DFT results

a-In–Ga–Zn–O with cation ratio In:Ga:Zn = 1:2:1, O atom (neighbours Zn at 1.87 Å (which has 3 O), Ga at 1.88 Å (5 O), Zn at 2.09 Å (4 O), In at 2.36 Å (6 O); 2.41 Å from the defect) at an O vacancy (charge +2; the missing O was bonded to 1 Ga and 3 Zn; nearest metals Zn at 2.2 Å, Zn at 2.4 Å, Ga at 2.7 Å, Zn at 2.9 Å and In at 3.5 Å)
functional: LAK on r2SCAN geometries
remark: such values missed their lab check; a learned potential made the glass; the sign means little, as η is near 1
quadrupole coupling C_Q of ¹⁷O: -3.13 MHz
field-gradient asymmetry η: 0.94

gas-phase reaction Mo(OMe)5 → Mo(OMe)4 + OMe
functional: ωB97M(2)//PBE0-D3(BJ)
remark: not checked against measurements; a ground state's spin is unsure
bond dissociation enthalpy at 298 K: 305.0 kJ/mol

α-Al2O3 [R-3c], vacancy-Ge pair (Va_O–Ge_Al), lowest-energy structure taken separately for each charge
functional: HSE06
remark: the supercell may bias an open shell's anisotropy; not checked against measurements
change in formation energy at a hydrostatic volume change of -1.5% (charge 0): 126 meV
change in formation energy at a hydrostatic volume change of +1.5% (charge 0): -133 meV
change in formation energy at -2% biaxial strain in the (001) plane (charge 0): 146 meV
change in formation energy at +2% biaxial strain in the (001) plane (charge 0): -309 meV
change in formation energy at -1% strain under uniaxial stress along [100] in the most favourable orientation (charge 0): 8 meV
change in formation energy at +1% strain under uniaxial stress along [100] in the most favourable orientation (charge 0): -69 meV

silicon-alloyed rutile TiO2 containing 1 Si in place of Ti per 8 formula units, strained (101) film, lattice-matched in plane to RuO2, P-1 structure
functional: PBEsol
remark: not checked against measurements
strain energy relative to the stress-free cell: 4.8 meV per formula unit
mean in-plane stress (positive if tensile): -1.9 GPa
strain imposed on the film's plane through the basal lattice constant (positive if tensile): -1.86 %
strain imposed on the film's plane through lattice constant c (positive if tensile): 6.19 %

clean (010) face of orthorhombic NiSi (Pnma, shortest axis b), surface Si atom (bonded to 4 Ni and Si, and to N of the adsorbate; level with the adsorbate-free surface's top heavy atom) beside intact adsorbed pyridine, surface concentration Γ = 0.89 nm⁻²
functional: r2SCAN ΔSCF on r2SCAN+rVV10 geometries
remark: its lab check passed, but had no case like this; the thin slab distorts; the surface is metastable, as it has a lower form
core-level Si 2p3/2 binding energy (from the Fermi level, calibrated to one measured line): 99.76 eV
core-level Si 2p3/2 binding-energy shift (relative to the substrate's own line): 0.19 eV
initial-state part of the Si 2p3/2 shift (relative to the substrate's own line): 0.06 eV
final-state (screening) part of the Si 2p3/2 shift (relative to the substrate's own line): 0.13 eV

the reaction HN(CH3)2* → N(CH3)2* + H* on Al/Sc-terminated Al3Sc(111)
functional: RPBE//rev-vdW-DF2
activation barrier from the adsorbed reactant: 1.18 eV
energy of the transition state relative to the gas-phase reactant: 0.69 eV

a shorted capacitor of polar (Pca21) ZrO2 (111) between Ru(0001) electrodes, 6 cation planes thick, hcp Ru strained to fit the film, abrupt single-domain model, polarization counted from cubic fluorite
functional: TASK on r2SCAN+rVV10 geometries
remark: not checked against measurements
out-of-plane electric field in the film (negative if it opposes the polarization): 1.6 MV/cm

otherwise hydrogen-covered silicon (110) surface, reaction GeH4(g) → GeH3* + H* (dissociative adsorption) at two bonded surface atoms (bare Ge and bare Ge), slab model with a 1.25 nm² lateral cell
functional: HSE06-D3(BJ)//r2SCAN+rVV10
remark: r2SCAN+rVV10 missed its lab check on barriers
activation barrier (from the adsorbed state): 0.81 eV
transition-state energy (relative to the separated reactants): 0.35 eV
reverse barrier: 2.34 eV
overall barrier (largest rise from any state to a later one): 0.81 eV